crystal & symmetry & theory & result \\
\hline
K3Pb2NpTe6 & C2/m & r2SCAN+rVV10 & Vzz at the Pb nucleus -2.27 ×10²¹ V/m²; EFG asymmetry (Pb) 0.09 \\
CaAu2F12 & P-4m2, No. 115 & r2SCAN+rVV10 & electron effective mass mn* (density of states) 2.8 m0; effective density of states in the conduction band at 300 K 1.1e+20 cm⁻³; energy difference between the first and second conduction bands 0.00 eV; valence-band hole effective mass 4.5 m0; DOS effective mass m*_DOS (holes) 10 m0; effective density of states in the valence band at 300 K 8.3e+20 cm⁻³ \\
NaPb2PuO6 & R3, No. 146 & r2SCAN+U & plutonium site moment 1.27 μ_B \\
Sr2GeAs2 & P2_1/c, No. 14 & r2SCAN+rVV10 & C11 87.4 GPa; C12 25.9 GPa; C13 15.9 GPa; C22 76.6 GPa; C23 22.7 GPa; C33 101 GPa \\